Calculated properties

According to DFT-PBEsol, Ta3InC in #63 has an average volume per atom of 15.8 A^3/atom.
According to hybrid DFT (HSE06), HgAl2Se4 in #111 has a calculated electronic band gap of 1.90 eV.
At the PET-OMat-S (machine-learned potential) level, NbTaW2Si2 in Fmm2 (remark: without LO-TO splitting) shows an ω_max(Γ) of 449 cm-1.
According to hybrid DFT (HSE06), K2TlAsCl6 in R3 (-0.8% biaxial strain in the (11-20) plane) has an average volume per atom of 32.0 A^3/atom.
Measurements on unstrained CdAg (Pm-3m) find a resistivity of 6.6 μΩ cm (298 K). According to DFT-PBEsol, CdAg in P4/nmm (on the lattice of AuAg) has an electron-phonon resistivity at 300 K of 2.9 μΩ cm.
At the hybrid DFT (HSE06) level, IrCo3GeSi3 in #146 (remark: doubtful: it includes the strain energy of another functional's geometry) shows a formation energy from the elements of -0.34 eV/atom.
According to hybrid DFT (HSE06), Hg2TiSe2S2 in Fmm2 has a formation energy from the elements of -0.63 eV/atom.
At the EAM (force field) level, Ni3CuPt2 in #12 shows an average volume per atom of 11.9 A^3/atom.
At the DFT-PBEsol level, ordered ZnSe0.5Te0.5 in #31 shows a θ_D from elastic constants of 246.3 K.
At the hybrid DFT (HSE06) level, VAu in #51 shows a density of states within about 0.2 eV of the Fermi energy of 0.598 states/eV per atom, a Fermi-surface average of v_F of 3.786 10⁵ m/s, a Voigt–Reuss–Hill shear modulus of 56.24 GPa, a VRH Young's modulus of 153.2 GPa, a polycrystalline Poisson's ratio ν (Hill average) of 0.362 and a longitudinal sound speed in the polycrystalline material of 4.366 km s⁻¹.
According to DFT-PBEsol, MoNi3 in #47 has an electron-phonon resistivity at 300 K of 15.4 μΩ cm.
At the DFT (LDA) level, CeCuSeTe in #166 shows a magnetization M of 0.23 μB per atom.
According to DFT (LDA), ZrTiN2 in P-6m2 has an average volume per atom of 10.3 A^3/atom.
According to TASK, ordered Mg0.2Zn0.8Se0.2Te0.8 in #44 (under uniaxial strain of -2.4% in the [001] direction) has a calculated electronic band gap of 2.73 eV.
According to SCAN, ordered HgSn0.5Si0.5Bi2 in #82 has a density of states within about 0.2 eV of the Fermi energy of 0.159 states/eV per atom.
According to SG4, Pt2Si (diplatinum silicide) in #189 (remark: without LO-TO splitting) has an ω_max(Γ) of 392 cm-1.